formula & space group & system & theory & remark & result & measured \\
\hline
MgHg4Te5 & Cm & Sb substituting for Te (site 5 of 5), substituted fraction x = 1/15 & MS1 & - & computed energy gap between occupied and unoccupied states 0.000 eV & - \\
La3TiAlS7 & P63 & Sn substituting for Al, substituted fraction x = 1/4 & r2SCAN & - & lattice parameter a 10.13 Å; cell parameter along the c axis 6.308 Å; average nearest-neighbor distance at the 4-coordinate dopant site 2.390 Å; volumetric strain based on volume per atom 0.553 % & - \\
Mg14InGa & P4/mmm & Pb substituting for Ga, 1 in 4 & optB88-vdW & doubtful: it includes the strain energy of another functional's geometry & energy of substitution 0.06 eV & - \\
Ba4Sr3Ca2(010) & C2/m & 6.7 Å thick film & PBEsol & - & computed energy band gap 0.00 eV & - \\
Mo3IrPtAl3 & R3 & neutral Ir antisite on the Al site, supercell size: 32 atoms & HSE06 & - & density of states within about 0.4 eV of the Fermi energy 0.572 states/eV per atom & - \\
CuCd6InO8 & P-42m & neutral vacancy on the O sublattice (next to 3 Cd and 1 In), supercell size: 32 atoms & r2SCAN & - & density of states within about 0.4 eV of the Fermi energy 0.195 states/eV per atom; spin polarization near E_F -50.90 %; total magnetic moment per cell 1.094 Bohr magnetons; highest spin moment of any atom 0.453 Bohr magnetons & - \\
TiAgCuAl(110) & P4mm & 6.0 Å thick film & LDA & doubtful: it includes the strain energy of another functional's geometry & E_surf 1.95 J/m2 & - \\
Ba2F2BrI & P4mm & Te substituting for Br, substituted fraction x = 1/4 & HSE06 & - & energy of substitution 2.98 eV & - \\
Heusler TaCo2Al & - & Y substituting for Ta, substituted fraction x = 1/8 & r2SCAN & - & density of states within about 0.4 eV of the Fermi energy 0.278 states/eV per atom; spin polarization near E_F 91.06 %; total magnetic moment per cell 14 Bohr magnetons; highest spin moment of any atom 1.124 Bohr magnetons & - \\
TiCoSi & P-62m & Pt substituting for Si (next to 3 Co and 6 Ti), substituted fraction x = 1/9 & r2SCAN & - & lattice parameter a 6.129 Å; cell parameter along the c axis 3.571 Å; average nearest-neighbor distance at the 9-coordinate dopant site 2.556 Å; volumetric strain based on volume per atom 1.568 % & - \\
WPd12(001) & Im-3 & 3.7 Å thick film & r2SCAN & - & work function 4.64 eV & - \\
In6HgTe4 & P-1 & (110) surface, 8.1 Å film & HSE06 & - & computed lowest direct bandgap 0.962 eV & - \\
Ir4CuAl5(110) & P4/mmm & 4.2 Å thick film & r2SCAN & - & work function 4.99 eV & - \\
TiRhPdGa & I-4m2 & Sn substituting for Ga, substituted fraction x = 1/8 & r2SCAN & - & energy of substitution 0.78 eV & - \\
RuNi4Ga5(110) & P4/mmm & 8.3 Å thick film & r²SCAN+rVV10 & - & E_surf 1.58 J/m2 & - \\
La4AgGa & P4/mcc & Ca substituting for La, 1 in 16 & r²SCAN+SOC & - & density of states within about 0.4 eV of the Fermi energy 1.171 states/eV per atom & - \\
TlCuPSe3 & P21/c & Mg substituting for Tl, substituted fraction x = 1/8 & PBEsol & - & energy of substitution 0.54 eV & - \\
Sb4Te3 & R-3m & Ni substituting for Sb (3-fold site), substituted fraction x = 1/16 & TM & doubtful: it includes the strain energy of another functional's geometry & energy of substitution 1.01 eV & - \\
Ba2LaTaO6 & R-3 & S substituting for O, substituted fraction x = 1/18 & HSE06 & doubtful & energy of substitution 2.56 eV & - \\
TiNbMnRu & - & (110) thin film, film thickness ~9 Å & rev-vdW-DF2 & - & density of states within about 0.2 eV of the Fermi energy 0.863 states/eV per atom & - \\
Pt5AgZn6(010) & Cmmm & 12.0 Å thick film & vdW-DF2 & - & density of states within about 0.2 eV of the Fermi energy 0.351 states/eV per atom & - \\
Mg3Nb6O11 & P-3m1 & vanadium substituting for Mg (4-fold site), substituted fraction x = 1/6 & HSE06 & doubtful: the moment doesn't fit the electron count, so bands are partly filled on this k-mesh & computed maximum bandgap in the neighbourhood of the Fermi energy 0.595 eV; computed energy gap between occupied and unoccupied states 0.000 eV; total magnetic moment per cell 1.5 Bohr magnetons; highest spin moment of any atom 1.831 Bohr magnetons & - \\
Ga3AlPSb3 & Amm2 & Si substituting for Sb (next to 4 Ga), substituted fraction x = 1/12 & r²SCAN+SOC & - & computed maximum bandgap in the neighbourhood of the Fermi energy 0.252 eV; computed energy gap between occupied and unoccupied states 0.000 eV & - \\
Ca2SnO4 & Pbam & Mn substituting for Sn, substituted fraction x = 1/8 & r2SCAN & - & computed maximum bandgap in the neighbourhood of the Fermi energy 2.605 eV; computed energy gap between occupied and unoccupied states 2.605 eV & undoped Ca2SnO4 (Pbam): band gap 5.05 eV \\
Co3Ga3Ge & R-3m & neutral Co-on-Ge antisite, 28-atom cell & r²SCAN+rVV10 & - & density of states within about 0.4 eV of the Fermi energy 0.434 states/eV per atom; spin polarization near E_F 4.02 %; total magnetic moment per cell 8.57 Bohr magnetons; highest spin moment of any atom 1.974 Bohr magnetons & - \\
Mg2Cd3STe4 & R3m & (11-20) surface, 6.7 Å film & HSE06 & - & computed energy band gap 2.64 eV & - \\
Ti2GaC MAX phase & - & B substituting for C, substituted fraction x = 1/8 & PBEsol & - & density of states within about 0.4 eV of the Fermi energy 0.413 states/eV per atom & - \\
Ba3InSe4Br & Fmmm & S substituting for Se, substituted fraction x = 1/16 & HSE06 & - & computed maximum bandgap in the neighbourhood of the Fermi energy 3.215 eV; computed energy gap between occupied and unoccupied states 3.215 eV & - \\
MgZrNi2Bi2 & I-42d & - & PBEsol+DMFT & doubtful: differences from other cells or methods may come from unequal k-meshes, smearings or other settings & max. d-shell μ_inst 0.932 Bohr magnetons & - \\
Y5SnS4 & I4/m & Se substituting for S, substituted fraction x = 1/12 & optB88-vdW & - & density of states within about 0.4 eV of the Fermi energy 0.400 states/eV per atom & - \\
Ta5Ti3C8 & C2/m & neutral vacancy on the C sublattice (site 2 of 3), 32-atom cell, μ_i = μ_i(pure element) & MACE-MPA-0 (machine-learned potential) & - & formation energy 0.68 eV & - \\
PtPdAgB & R3m & - & MGGAC & - & density of states within about 0.2 eV of the Fermi energy 0.207 states/eV per atom; mean carrier speed at the Fermi energy 7.878 10⁵ m/s & - \\